Simulation summary

| compound | space group | case | functional | remark | result |
|---|---|---|---|---|---|
| Rb4Fe2S5 | P-1 | neutral Cu interstitial, 44-atom cell | r²SCAN | not the ground state | average DOS within approximately ±0.4 eV of the Fermi level 0.256 states/eV per atom; electron spin polarization in an energy window around E_F 34.40 %; total spin moment m_s of the cell 37.66 μB; highest spin magnetic moment among all atomic sites 3.673 μB |
| GaSc₄SeTe₂ | P2/m, #10 | neutral antisite gallium on the scandium sublattice (next to 2 Ga, 1 Se and 3 Te), 32-atom supercell, elemental reference states | HSE06 | doubtful: it includes the strain energy of another functional's geometry | defect formation enthalpy ΔH_f 2.24 eV |
| AlCuGa₂Sr | I4̄m2, #119 | germanium at the gallium position, 1-in-10 replacement | r²SCAN | - | unit cell dimension a 4.239 Å; unit-cell edge length c 10.95 Å; ⟨d_NN⟩ (dopant site, 5-fold coordination) 2.582 Å; change in average atomic volume -0.222 % |
| As₄Hf₃Ti | P3m1, #156 | niobium at the titanium position, 1-in-4 replacement | r²SCAN | - | unit cell dimension a 3.766 Å; unit-cell edge length c 12.51 Å; ⟨d_NN⟩ (dopant site, 6-fold coordination) 2.653 Å; change in average atomic volume 0.253 % |